Computed values

bixbyite In2O3 (space group Ia-3), aluminum–molybdenum defect pair (AlIn–MoIn), charge +3, on the In site with 6 O at 2.18 Å and the In site with 6 O at 2.13 to 2.23 Å, atom: Mo with 6 O at 1.82 to 2.18 Å, part of the defect
functional: PBEsol ΔSCF on r2SCAN geometries
remark: such values missed their lab check, which had only other elements; less sure, as charge may have moved towards the hole
Mo 3d core-level shift with respect to Mo_In in the +3 charge state: -0.08 eV

2H-MoS2, selenium–selenium defect pair (SeS–SeS), 2H polytype, at the measured lattice, charge 0, atom: Mo with 4 S at 2.40 Å and 2 Se at 2.51 Å, 2.5 Å from the defect
functional: HSE06 ΔSCF on r2SCAN geometries
remark: such values missed their lab check, which had only other elements
ΔE_B(Mo 3d) relative to the perfect crystal: -0.16 eV

1L MoS2 covered by amorphous Al2O3, Mo atom (bonded to 5 S at 2.36 to 2.38 Å; 2.4 Å from the defect's centre; 3.0 Å into the monolayer MoS2 from the other interface) at an S vacancy (charge 0; 1.6 Å into the monolayer MoS2 from the interface) in a stack
functional: PBEsol ΔSCF on HSE06+D3(BJ) geometries
remark: atoms' shifts narrowly missed their lab check; one small model of the interface
chemical shift of the Mo 3d line relative to its mean in defect-free monolayer MoS2: -0.13 eV
initial-state part of the Mo 3d shift (relative to the mean line inside the monolayer MoS2 without the defect): -0.03 eV
final-state (screening) part of the Mo 3d shift (relative to the mean line inside the monolayer MoS2 without the defect): -0.10 eV

1L MoS2 covered by amorphous HfO2, Mo atom (bonded to 5 S at 2.38 to 2.40 Å and 1 Cl at 2.47 Å; bonded to the added Cl; 3.1 Å into the monolayer MoS2 from the interface) at Cl on S's site with added H (charge +1; spin moment 1 μB; 0.6 Å into the monolayer MoS2 from the interface) in a stack
functional: HSE06 ΔSCF on HSE06+D3(BJ) geometries
remark: atoms' shifts narrowly missed their lab check; one small model of the interface; the mean of any spin-split line
chemical shift of the Mo 3d line relative to its mean in defect-free monolayer MoS2: 0.08 eV